First-principles data

beta-MoB2 [R-3m], Ni substituting for Mo, 1 in 8 by TM → density of states within about 0.4 eV of the Fermi energy 0.367 states/eV per atom
Ta4NbIr5 [P4/mmm] by DFT (r2SCAN) → density of states within about 0.4 eV of the Fermi energy 0.732 states/eV per atom
NbAuAl2 [No. 123], neutral Al on the Nb site (AlNb), supercell size: 32 atoms by WC → density of states within about 0.4 eV of the Fermi energy 0.429 states/eV per atom
PtCu3 [No. 221], Na substitutional on Pt (NaPt), 25% Na-doped by hybrid DFT (HSE06) → density of states within about 0.4 eV of the Fermi energy 0.229 states/eV per atom
Ti6Ir7Al16 [No. 225] by DFT (PBEsol) (remark: doubtful) → density of states within about 0.4 eV of the Fermi energy 0.528 states/eV per atom
ZrPdIn5 [P4/mmm] by BEEF-vdW → density of states within about 0.4 eV of the Fermi energy 0.523 states/eV per atom
gamma-MoC [P-6m2], Bi substituting for Mo, 1 in 18 by hybrid DFT (HSE06) → density of states within about 0.4 eV of the Fermi energy 0.187 states/eV per atom
WCr2 [No. 194] by hybrid DFT (HSE06) → density of states within about 0.4 eV of the Fermi energy 0.798 states/eV per atom
TaW8 [I4/mmm], neutral W vacancy (next to 2 Ta and 6 W), 27-atom cell by optPBE-vdW (remark: doubtful) → density of states within about 0.4 eV of the Fermi energy 0.557 states/eV per atom
ordered Ta2.5Nb0.5Rh [No. 115], W substitutional on Nb (WNb), 1 out of 4 by hybrid DFT (HSE06) → density of states within about 0.4 eV of the Fermi energy 0.492 states/eV per atom
VS [P-6m2], In substituting for V, 1 in 18 by r2SCAN+D3(BJ)-ATM+SOC → density of states within about 0.4 eV of the Fermi energy 0.709 states/eV per atom
TiMo2Si2C5 [No. 156], In substitutional on Si (InSi) (site 1 of 2), 1 out of 8 by MS-PBEl → density of states within about 0.4 eV of the Fermi energy 0.453 states/eV per atom
Sn2AsTe [No. 164], Cl substitutional on Te (ClTe) (site 2 of 2), 1 out of 9 by HSE03 → density of states within about 0.4 eV of the Fermi energy 0.377 states/eV per atom
CaTi2O4 [Cmcm], Cl substituting for O (next to 2 Ca and 3 Ti), 1 in 24 by hybrid DFT (HSE06) → density of states within about 0.4 eV of the Fermi energy 0.119 states/eV per atom
TaIr2Cu [No. 139], Pd substitutional on Ir (PdIr), 1 out of 16 by MGGAC → density of states within about 0.4 eV of the Fermi energy 0.455 states/eV per atom
Al2NAs [No. 156], Si substitutional on N (SiN), 1 out of 9 by DFT (r2SCAN) → density of states within about 0.4 eV of the Fermi energy 0.111 states/eV per atom
Mn2Fe2PdNi5 [No. 47] by DFT (LDA) → density of states within about 0.4 eV of the Fermi energy 1.303 states/eV per atom, spin polarization near the Fermi level 10.68 %, max. atomic spin moment ms 2.493 μ_B
Zr4SnPN2 [No. 187], neutral O in an interstitial position (O_{i}), supercell size: 32 atoms by r2SCAN+D3(BJ) → density of states within about 0.4 eV of the Fermi energy 0.329 states/eV per atom
V9Se8 [No. 1] by r2SCAN+SOC → density of states within about 0.4 eV of the Fermi energy 0.609 states/eV per atom
V2W [No. 139], neutral O in an interstitial position (O_{i}), supercell size: 27 atoms by r2SCAN-L → density of states within about 0.4 eV of the Fermi energy 0.971 states/eV per atom
Fe4RhPd4 [I4/mmm], neutral Pd-on-Fe antisite, 27-atom cell by DFT (r2SCAN) → density of states within about 0.4 eV of the Fermi energy 0.652 states/eV per atom, spin polarization near the Fermi level -54.17 %, net μ_spin per cell 42.46 μ_B, max. atomic spin moment ms 3.360 μ_B
TiCo4Au [No. 216], Cu substitutional on Au (CuAu), 1 out of 4 by DFT (r2SCAN) (remark: doubtful) → density of states within about 0.4 eV of the Fermi energy 0.949 states/eV per atom, spin polarization near the Fermi level -52.91 %, max. atomic spin moment ms 1.753 μ_B
B7N5P2 [No. 160], Te substitutional on P (TeP) (site 1 of 2), 16.7% Te-doped by DFT (PBEsol) → density of states within about 0.4 eV of the Fermi energy 0.097 states/eV per atom
MnCo2Ge [Fm-3m] by vdW-DF2 → density of states within about 0.4 eV of the Fermi energy 0.408 states/eV per atom, spin polarization near the Fermi level 61.28 %, max. atomic spin moment ms 2.955 μ_B [experimental value: ordered moment = 3.61 μB (for Mn, spin moment, neutron scattering)]